Calculated properties

## strontium beryllium oxide Sr3BeO4 (R-3c)
G0W0 from r2SCAN results
calculated band gap by G0W0: 5.66 eV

## chromium titanium oxide CrTi4O11 (P21/m)
G0W0 from r2SCAN results
calculated band gap by G0W0: 2.43 eV